Computed values

With RPBE, we obtain for Ti diffusion in bulk bcc Mo (remark: the same calculation in r2SCAN missed its lab check) a migration energy of the Ti–vacancy pair on Mo sites of 1.32 eV.